Within r2SCAN+rVV10, the anti-K2NiF4-type Br2K4O(1 1 0) surface (terminated by half a plane of K, with K2OBr2 beneath, from the bulk band edges) is found to have a valence band maximum below the vacuum level of 1.82 eV.
Within HSE06 hybrid DFT, the wolframite-type iron orthoniobate(0 0 1) surface (terminated by 2 O, with FeNb beneath, from the bulk band edges) is found to have a valence band maximum below the vacuum level of 7.95 eV.